First-principles data

According to Tersoff (force field), Ge (Ia-3, #206) (at 2.5 GPa) has a ΔH relative to R-3 of -43.21 meV atom⁻¹.